First-principles data

## α-cristobalite SiO2(101) with 4.9 single silanols per nm², etch step (*CH2)(*O)2SiF + H2O(g) → (*CH2)(*O)SiF(OH) + *OH (H2O breaking the Si-O back bond; CH2 in place of one of the site's O neighbours), 1.63 nm² cell
HSE06-D3(BJ)//r2SCAN+rVV10 results
remark: r2SCAN+rVV10 missed its lab check on barriers; a higher saddle may lie on the way
reaction barrier measured from the adsorbed initial state: 1.76 eV
transition-state energy minus the sum of the isolated reactant energies: 1.14 eV
reverse barrier: 1.14 eV

## otherwise H-covered Si(001) with a (2×1) reconstruction, reaction AsH2C(CH3)3(g) → AsHC(CH3)3* + H* (dissociative adsorption) at the two atoms of one dimer (bare Si and bare Si), 2.36 nm² surface cell
transition-state theory on r2SCAN+rVV10 results
remark: this method missed its lab check on barriers
log10(k/s⁻¹) from the adsorbed state at 400 °C: 10.1
log10(k/s⁻¹) from the adsorbed state at 600 °C: 10.8
log10(k/s⁻¹) from the adsorbed state at 800 °C: 11.2
log10(k/s⁻¹) from the adsorbed state at 1000 °C: 11.5

## the reaction MoO2Cl* → MoOCl* + O* on Mo(111)
rev-vdW-DF2 results
Mo-O bond length in the transition state (breaking bond): 3.33 Å
imaginary frequency of the transition state (magnitude, rigid slab): 23 cm-1
q_ads(TS), net Bader charge: -1.88 e
zero-point vibrational energy correction to the forward reaction barrier: -0.02 eV

## CH₃C(CH₃)O surface species on C54-TiSi₂(131) with Si and Ti in the outermost layer (axis lengths a < b < c)
r2SCAN+rVV10//rev-vdW-DF2 results
remark: the same calculation in rev-vdW-DF2 missed its lab check on binding energies
ΔG of adsorption at 200 °C and a pressure of 10 Pa, harmonic adsorbate model: -0.68 eV
ΔG of adsorption at 300 °C and a pressure of 10 Pa, harmonic adsorbate model: -0.39 eV
ΔG of adsorption at 400 °C and a pressure of 10 Pa, harmonic adsorbate model: -0.10 eV

## low-density a-InGaZnO₄ model with ρ = 5.24 g·cm⁻³, In atom (with a share of the trapped electrons; neighbours O at 2.07, 2.22 and 2.26 Å; nearest metal In at 2.81 Å; 4.02 Å from the defect) at an O vacancy holding one H (charge -1; as H on metal; the missing O was bonded to 2 Ga and 1 Zn; nearest metals Ga at 1.8 Å, Zn at 2.0 Å, Ga at 2.8 Å, Zn at 3.1 Å and Zn at 3.6 Å)
HSE06 ΔSCF on r2SCAN geometries results
remark: not checked against measurements; a learned potential made the glass; it may ionize in a larger cell; metals trap two of the electrons, and in HSE06 such forms are almost never as stable as charge +1; without the cell's charged background, about 0.2 eV higher per unit of positive charge
In 3d core-level shift (CLS) from the mean In binding energy in the pristine film: -0.58 eV

## Ge-doped layered hexagonal AlN with charge-compensating cation vacancies (Ge on 6.25%, vacancies on 2.08% of cation sites), layers held flat, cell and ions relaxed to zero stress, single Al₄₄Ge₃N₄₈ SQS cell
PBEsol results
remark: the same calculation in HSE06 missed its lab check
calculated band gap E_g (counting any defect levels): 2.76 eV

## gaseous SnCl3(NHMe)
PBE0-D3(BJ) results
permanent dipole moment: 2.81 D
highest occupied molecular orbital (HOMO) energy: -7.75 eV
calculated E_gap (HOMO-LUMO): 5.37 eV
ZPE: 151.3 kJ mol⁻¹
molar entropy under standard conditions of pressure, 298 K: 425 J/(mol K)
harmonic IR peak position of the most intense band: 497 cm-1

## gaseous Si(SH)2, name: bis(sulfanyl)silicon
ωB97X-D3(BJ) results
distance from the silicon centre to a ligand sulfur atom: 2.128 Å
θ(S–Si–S): 95 °

## hydroxylated α-Al₂O₃(0001) with a bridging OH density of 15.3 nm⁻², band of the O-H stretch of weakly hydrogen-bonded OH bonded to two Al (2 modes per cell) at the reacting site after the step O-H* + SiMe3(NMe2) → O-SiMe3* + HNMe2, cell area 1.4 nm²
r2SCAN+rVV10 results
remark: such values missed their lab check in r2SCAN+rVV10; the product may have lower forms; rough for a hydrogen-bonded group
anharmonic vibrational frequency in the Morse approximation: 3672 cm-1

## Ru(c-CCHCHCHCH)* → Ru* + c-CCHCHCHCH* on Ru(101̄5)
optB88-vdW//rev-vdW-DF2 results
remark: the same calculation in rev-vdW-DF2 missed its lab check
activation energy from the adsorbed reactant: 0.87 eV

## HfO₂(001) (monoclinic, clean surface), O atom (in ClMoO2; bonded to Mo, and to Hf of the surface) of reacted MoO2Cl2 (split into ClMoO2 (on Hf and O) and Cl (on Hf)), adsorption density 0.95 nm⁻²
r2SCAN ΔSCF on r2SCAN+rVV10 geometries results
remark: its lab check passed, but had no case like this; the surface is metastable, as it has a lower form; other products may be lower
BE(O 1s) relative to E_vac of the surface prior to adsorption (single-line experimental calibration): 536.27 eV
O 1s binding energy shift relative to the substrate peak: 0.22 eV
initial-state O 1s chemical shift referenced to the substrate signal: 0.33 eV
final-state contribution to the O 1s core-level shift relative to the substrate peak: -0.11 eV

## decomposition of surface-bound SiF₂N(CH₃)₂ to surface-bound N(CH₃)₂ and SiF₂ on silicon-terminated TaSi₂(101̄2)
rev-vdW-DF2 results
remark: this method missed its lab check
activation energy from the adsorbed reactant: 0.79 eV

## the gas-phase dissociative electron attachment e⁻ + IrMeF3 → IrMeF2 + F⁻
CCSD(T)//ωB97X-D3(BJ) results
remark: not checked against measurements; a ground state's spin is unsure
E_th (thermochemical, 0 K): -0.70 eV

## TiAl₃ (space group I4/mmm, No. 139), Sn substitutional on Ti, Δμ_i ≤ 0 and vacancy E_f ≥ 0 as the only bounds on the rich limits, no limits from other compounds
r2SCAN results
remark: not checked against measurements
E_sol(Sn), Ti-rich, μ_Sn = E_bulk(Sn): 3.43 eV
E_sol(Sn), Al-rich, μ_Sn = E_bulk(Sn): 1.70 eV

## gas-phase ligand exchange MoH2Cp2 + SiH3N(CH3)2 → MoH(N(CH3)2)Cp2 + SiH4
PW6B95-D3(BJ)//ωB97X-D3(BJ) results
remark: not checked against measurements
heat of reaction ΔH at 298 K: 82.0 kJ mol⁻¹

## Pt(111) with 0.9 F per nm² on its terrace, etch step *Pt + *F → PtF(g) (the Pt is an adatom, and takes F from the terrace), 1.07 nm² cell
transition-state theory on RPBE//r2SCAN+rVV10 results
remark: not checked against measurements; another form of the site takes a further ligand with no barrier; its electronic state is in doubt; the products lie above the transition state; the saddle may be that of another motion
log10(k/s⁻¹) for barrier crossing at 25 °C: 6.6
log10(k/s⁻¹) for barrier crossing at 250 °C: 9.1
log10(k/s⁻¹) for barrier crossing at 600 °C: 10.4

## bare W(110) surface, bis(ethylbenzene)molybdenum adsorbed on a full inhibitor layer of 3-hexyne (bound by hexyne → C6H9* + ½ H2; 3.4 per nm²), 1.48 nm² supercell
r2SCAN+rVV10 results
shortest H···H distance between the molecule and an inhibitor: 2.04 Å
vertical position of the precursor's Mo atom relative to the topmost non-hydrogen atom of the unperturbed layer, positive above: 3.4 Å
q_Bader of the adsorbed molecule: 0.17 e

## CH₃OH(a) → CH₃(a) + OH(a) on fluorine-precovered iridium (111) at 13.6 F nm⁻², surface cell area 1.03 nm²
RPBE//rev-vdW-DF2 results
remark: only an estimate, as no saddle converged
activation energy from the adsorbed reactant: 1.64 eV
reverse E_a relative to isolated adsorbed products: 0.74 eV
change in transition-state energy from the clean surface, with both energies relative to the gas: -1.50 eV

## aqueous conversion of [FeF(H2O)5]⁺ (octahedral, quintet) to [FeF(H2O)4]⁺ (trigonal bipyramidal, quintet), water gained or lost referenced to the liquid
LC-ωPBE-D3(BJ)/SMD//B3LYP-D4 with no outer waters results
remark: not checked against measurements
standard-state Gibbs free energy change (25 °C): 5.7 kJ mol⁻¹

## amorphous In₂O₃ (a-In₂O₃), O atom (bonded to 3 In at 2.05 to 2.15 Å), quenched, defect-free, sample ID 4
HSE06 on r2SCAN geometries results
remark: such values missed their lab check; a learned potential made the glass
¹⁷O quadrupole coupling C_Q (eQV_zz/h): 4.02 MHz

## a-Ta₂O₅ (4.7 OH/nm²), bis(2,4-dimethylpentadienyl)ruthenium adsorbed, 10 Pa gas pressure, 1.27 nm² cell
transition-state theory on HSE06-D3(BJ)//r2SCAN+rVV10 results
remark: not checked against measurements; one patch of a glass that a learned potential made; the slab has a lower form
log₁₀ of the equilibrium fractional surface coverage of the undissociated molecule at 250 °C, reactions excluded: -0.4

## near-interfacial V_O defect with one F atom added, a-Al₂O₃ on a-In₃GaZn₂O₈, distance from interface 2 into the amorphous In₃GaZn₂O₈: 6.7 Å
r2SCAN results
remark: one site in one model; the defect moves or rebonds away from this site; a lower structure may be missing; not checked against measurements
passivation energy with respect to molecular F₂ for E_F at midgap of amorphous In₃GaZn₂O₈ (exothermic < 0): -2.14 eV
passivation reaction energy at the midgap Fermi level of amorphous In₃GaZn₂O₈, HF consumed and 1/2 H₂ formed (negative if exothermic): 0.67 eV

## beta-Ga₂O₃, Cr substitutional on Ga, charge +2, spin 1/2, on the Ga site with 4 O at a mean 1.84 Å, about Cs symmetry, nucleus: Ga with 6 O at 1.90 to 2.14 Å, 3.33 Å from the atom with the most spin
r2SCAN on HSE06 geometries results
⁶⁹Ga nuclear quadrupole coupling eQV_zz/h: -10.6 MHz
Voronoi atomic spin population ρ: 0.002 electrons

## the reaction Co(CH3CH(CH2)CH3)Cl* → Co(CH3C(CH2)CH3)Cl* + H* on Al/Co-terminated CoAl(110)
harmonic transition-state theory on rev-vdW-DF2 results
remark: this method missed its lab check on barriers; the program warned about an electronic state; the barrier may be too low, as DFT didn't follow the whole path; the saddle is mainly another motion than the bond's breaking
log10(k_f/s⁻¹) at 200 °C: 10.0
log10(k_f/s⁻¹) at 300 °C: 10.5
log10(k_f/s⁻¹) at 400 °C: 10.9

## Si₃N₄, primary knock-on nitrogen atom, β-Si₃N₄, PKA off the threefold axes and bonded to 3 Si, 182-atom supercell, 0 K, recoil direction [-0.28 -0.4 0.68 1], 27° from the direction to a bonded neighbor, impact parameter 0.5 Å with the N atom 2.8 Å ahead, single trajectory, PKA energy 27.1 eV
r2SCAN results
remark: not checked against measurements
E_stored (relaxed defect configuration): 10.11 eV

## In-Ga-Zn oxide (amorphous, 1:1:4 metal atomic ratio), O atom (bonded to 4 Zn; 3.02 Å from the defect) at an O vacancy holding one H (charge +1; as H on metal; the missing O was bonded to 4 Zn; nearest metals Zn at 2.0 Å, Zn at 2.0 Å, Zn at 2.0 Å, Zn at 3.0 Å and Zn at 3.4 Å)
LAK on r2SCAN geometries results
remark: such values missed their lab check; a learned potential made the glass; the sign means little, as η is near 1
¹⁷O quadrupole coupling C_Q (eQV_zz/h): -1.46 MHz

## electron-induced dipolar dissociation of gaseous HNSi into H⁻ and SiN⁺, parent molecule: iminosilylene
CCSD(T)//ωB97X-D3(BJ) results
remark: not checked against measurements
E_th (thermochemical, 0 K): 14.77 eV

## non-crystalline ZrO₂, one Ne atom, most stable site in a single supercell, center 2.18 Å from the nearest unperturbed host atom, shortest guest–host distance d(Ne–O) = 2.39 Å
rev-vdW-DF2 on r2SCAN+rVV10 geometries results
remark: not checked against measurements; a learned potential made the glass
ΔE_sol (free gas → dissolved state, negative if exothermic): 0.77 eV

## 4H-SiC (space group P6₃mc, No. 186), Mn substitutional on Si, at the h site of Si, total magnetic moment 4 μ_B for q = -1 and 5 μ_B for q = -2
HISS + one-dimensional multiphonon theory with HSE06 coupling results
remark: from an extrapolated curve; other routes probably dominate; such values missed their lab check badly, and real capture can be far faster
hole trapping cross-section at 300 K, direct multiphonon mechanism, trap charge -2 before capture: 4.7e-24 cm²

## gas-phase dissociative ionization e⁻ + Ir(iPr-amd)(CO)2 → Ir(CO)2 + iPr-amd⁺ (rearranged) + 2 e⁻, iPr-amd: N,N'-diisopropylacetamidinato
PBE0-D3(BJ)//ωB97X-D3(BJ) results
remark: not checked against measurements
E_th (thermochemical, 0 K): 10.08 eV

## one W atom on an ideal, vacancy-free hexagonal bilayer SiO₂ film (free-standing)
rev-vdW-DF2 on r2SCAN+rVV10 geometries results
remark: the same calculation in r2SCAN+rVV10 missed its lab check; a lower site may be missing
E_ads at the most favorable site, referenced to the isolated atom, positive for binding: 1.51 eV

## Rh atom inserted into amorphous HfO₂, charge state +1, E_F at midgap, averaged over the lowest-energy site of each cell
DD-PBE0 on r2SCAN geometries results
remark: not checked against measurements; a learned potential made the glass; the glass settled further in some cells
insertion energy relative to an isolated Rh atom: -3.25 eV